First-principles data

Calculations on Zn2NCl [Pna21] with r2SCAN+rVV10 yield a theoretical Kane energy of the transition across the least direct gap of 3.07 eV. Calculations on SrCaSi [No. 62] with DFT-r2SCAN yield a theoretical Kane energy of the transition across the least direct gap of 2.04 eV and a theoretical height of the onset of absorption above the band gap of 0.05 eV. With r2SCAN+rVV10, we obtain for CsMg2BiH2 [P-3m1] a theoretical Kane energy of the transition across the least direct gap of 12.20 eV and a theoretical height of the onset of absorption above the band gap of 0.15 eV. With DFT-r2SCAN, we obtain for Na2LiAs [No. 194] a theoretical Kane energy of the transition across the least direct gap of 3.73 eV and a theoretical height of the onset of absorption above the band gap of 0.09 eV.